Simulation summary

1. ordered NbCoSi₀.₇₅Ge₀.₂₅ (space group P-43m): DFT-PBEsol V/N 15 Å³ per atom
2. CeAl (space group Cmcm): DFT-PBEsol V/N 22 Å³ per atom
3. CdFe₄Ta (space group F-43m): DFT-PBEsol V/N 13 Å³ per atom
4. ordered Hg₀.₂Zn₀.₈S₀.₈Se₀.₂ (space group Imm2): DFT-PBEsol V/N 21 Å³ per atom